With r2SCAN, we obtain for Lu2In2Zr3O12 (space group P1) a total magnetic moment per atom of 0.00 μB/atom.
With r²SCAN+rVV10, we obtain for trigonal PtGeTe₂Br₂ (space group P3m1, No. 156) a total magnetic moment per atom of 0.00 μB/atom.
With r2SCAN, we obtain for PrLuO3 (space group Pnma) (remark: 4f moments left out) a total magnetic moment per atom of 0.00 μB/atom.
Calculations on monoclinic Li₅GdAg₄ (space group C2/m, No. 12) with r2SCAN (remark: the magnetic order is undecided) yield a total magnetic moment per atom of 0.76 μB/atom.
Calculations on trigonal InSiTe₃ (space group P3̄1m, No. 162) with r²SCAN+rVV10 yield a total magnetic moment per atom of 0.00 μB/atom.
With r²SCAN+rVV10, we obtain for CaHfMoO6 (space group P21212) a total magnetic moment per atom of 0.00 μB/atom.
Calculations on tetragonal LiSrVO₄ (lithium strontium vanadate) (space group I4̄, No. 82) with PBEsol yield a total magnetic moment per atom of 0.00 μB/atom.
Calculations on tetragonal SrEu₂Cl₆ (space group I4/mmm, No. 139) with r2SCAN (remark: the magnetic order is undecided) yield a total magnetic moment per atom of 1.56 μB/atom.
With r2SCAN, we obtain for rhombohedral Cs₃Al₂F₉ (space group R3m, No. 160) a total magnetic moment per atom of 0.00 μB/atom.
Calculations on CaThF6 (space group Pmma) with r2SCAN yield a total magnetic moment per atom of 0.00 μB/atom.
Calculations on NaCa2IO6 (space group P21/c) with r2SCAN yield a total magnetic moment per atom of 0.00 μB/atom.
With PBE, we obtain for TbFe2H2 (space group I-4) (remark: 4f moments left out) a total magnetic moment per atom of 0.66 μB/atom.